Calculated properties

orthorhombic Zr3Ga4 in Immm, +1% biaxial strain in (001), no Poisson relaxation / MACE-MPA-0 (machine-learned potential) / energy relative to the unstrained cell 2.914 meV/atom / mean in-plane stress, positive in tension 2.410 GPa